Computed values

Tl2Te3 in Cc
functional: DFT (r2SCAN)
net magnetic moment: 0.00 μB per atom

ScInO3 in R-3
functional: hybrid DFT (HSE06)
net magnetic moment: 0.00 μB per atom

La4Cu3Bi8 in P-42m, #111
functional: DFT (r2SCAN)
net magnetic moment: 0.00 μB per atom

orthorhombic HoPdAl
functional: DFT (r2SCAN)
remark: 4f moments left out
net magnetic moment: 0.00 μB per atom

KLaTe2 in R-3m
functional: hybrid DFT (HSE06)
net magnetic moment: 0.00 μB per atom

La2Ni4ZnSi3 in P4mm, #99
functional: DFT (r2SCAN)
remark: the magnetic order is undecided
net magnetic moment: 0.08 μB per atom

TmVO4 in I41/amd
functional: DFT (r2SCAN)
remark: 4f moments left out
net magnetic moment: 0.00 μB per atom

InSb2Te4 in R-3m, #166
functional: DFT (r2SCAN)
net magnetic moment: 0.00 μB per atom

Zn2NI in Pnma
functional: DFT (r2SCAN)
net magnetic moment: 0.00 μB per atom

Dy2CO in R-3m
functional: DFT (r2SCAN)
remark: 4f moments left out
net magnetic moment: 0.00 μB per atom

NdTbS3 in Pnma, #62
functional: DFT (r2SCAN)
remark: 4f moments left out
net magnetic moment: 0.00 μB per atom

Ca2PrSi4 in Immm, #71
functional: DFT (r2SCAN)
remark: 4f moments left out
net magnetic moment: 0.00 μB per atom

Sc5AsTe5 in C2/m, #12
functional: DFT (r2SCAN)
net magnetic moment: 0.00 μB per atom

NaPb3O6 in R3
functional: vdW-DF-cx
net magnetic moment: 0.00 μB per atom

Ca4GaSi3 in Pmm2, #25
functional: r²SCAN+rVV10
net magnetic moment: 0.00 μB per atom

Zr3GeO8 in P-43m
functional: DFT (r2SCAN)
net magnetic moment: 0.00 μB per atom